Computed values

Task: estimate the r2SCAN result for a (102) slab of monoclinic Sr4ON [P2/m].
Answer: γ_surf 0.66 J/m^2

Q: What does r2SCAN give for a (110) slab of triclinic ordered Zn2Ga0.5Al2.5Se6 [P1] (different surface termination) (remark: may be polar)?
A: The γ_surf is 0.50 J/m^2.

Task: estimate the r2SCAN result for a (321) slab of cubic Sc3MgCu4 [Im-3m].
Answer: γ_surf 1.41 J/m^2

Q: What does r2SCAN give for the (100) surface of Mg15Te4Se11 [P21]?
A: The γ_surf is 0.44 J/m^2.